Simulation summary

Q: What does DFT-r2SCAN give for a substitutional W impurity at the Mo site (W_Mo) in LiMoC2 [R-3m, rhombohedral] (1 in 7)?
A: The DOS near EF (about ±0.4 eV) is 0.344 states/eV per atom.

Q: What does DFT (LDA) give for a substitutional W impurity at the vanadium site (W_V) in TiVSi2 [Pmmm, orthorhombic] (25% W)?
A: The DOS near EF (about ±0.4 eV) is 0.646 states/eV per atom.

Task: estimate the DFT-PBEsol result for a substitutional Al impurity at the Zn site (Al_Zn) (site 1 of 3) in Ag3Zn3Sn2 [Pm, monoclinic] (under -0.5% of biaxial strain in the (010) plane (on the ordered crystal's own axes), 8.33% Al).
Answer: DOS near EF (about ±0.4 eV) 0.301 states/eV per atom

Task: estimate the AM05 result for a substitutional S impurity at the C site (S_C) (site 4 of 4) in TaMo2C3 [P-6m2, hexagonal] (16.7% S).
Answer: DOS near EF (about ±0.4 eV) 0.198 states/eV per atom

Task: estimate the rev-vdW-DF2 result for a substitutional Pt impurity at the Ni site (Pt_Ni) in cubic Laves phase LaNi2 (1 in 16).
Answer: DOS near EF (about ±0.4 eV) 0.698 states/eV per atom

Q: What does WC give for a substitutional Sn impurity at the In site (Sn_In) (next to 1 P and 3 Sb) in In2PSb [R3m, rhombohedral] (25% Sn)?
A: The DOS near EF (about ±0.4 eV) is 0.327 states/eV per atom.

Task: estimate the DFT-PBEsol result for a substitutional Ni impurity at the Co site (Ni_Co) in ZrCoH3 [Cmcm, orthorhombic] (12.5% Ni).
Answer: DOS near EF (about ±0.4 eV) 0.436 states/eV per atom, degree of spin polarisation around EF -0.48 %, cell spin magnetic moment 0.526 μB and maximum local spin moment 0.205 μB

Task: estimate the DFT-PBE result for a substitutional Ge impurity at the C site (Ge_C) (next to 6 Ta) in Ta2TiC3 [C2/m, monoclinic] (under -0.75% of biaxial strain in the (11-20) plane ({110} on the underlying cubic axes), 1 in 12).
Answer: DOS near EF (about ±0.4 eV) 0.306 states/eV per atom